crystal	symmetry	case	theory	remark	result
W2Ti2S7Se	P3m1	-1.5% biaxial strain in the (0001) plane	PBEsol+DMFT	-	largest lasting magnetic moment of any d shell in the paramagnetic regime 0.050 Bohr magnetons; largest instantaneous d-shell magnetic moment 1.507 Bohr magnetons; effective mass enhancement 1.074
Mg5Pd	P4/mmm	-	MS-B86bl	-	atomic volume 20.8 Å³/atom
WP	P-6m2	-	PET-OMAD-S (machine-learned potential)	-	ΔHf -0.49 eV/atom
MgCdSn2As4	I-4	-	SevenNet-l3i5 (machine-learned potential)	-	arithmetic mean of the Voigt and Reuss shear moduli 16.64 GPa; Young's modulus E in the Hill approximation 44.69 GPa; stiffness matrix element C11 64.20 GPa; stiffness matrix element C12 40.45 GPa; stiffness matrix element C13 38.57 GPa; stiffness matrix element C33 62.48 GPa
BaInAlTe4	P4/nbm	-	PET-MAD-S 1.6 (machine-learned potential)	-	stiffness matrix element C44 12.24 GPa; Hill-averaged Poisson ratio 0.266; longitudinal sound velocity vl (polycrystalline) 2.786 km s⁻¹; aggregate shear-wave velocity VS 1.573 km s⁻¹; Debye temperature from elastic constants 155.0 K
Ta2AlC MAX phase	P6_3/mmc	-	PET-OMAD-S (machine-learned potential)	-	atomic volume 14.1 Å³/atom
HfNb2	Cmcm	with the lattice vectors of TiNb2	GGA-PBEsol	without LO-TO splitting	top zone-centre optical mode 229 cm-1
FeIrSi8	Cmmm	-	GGA-PBEsol	-	Debye temperature from elastic constants 483.6 K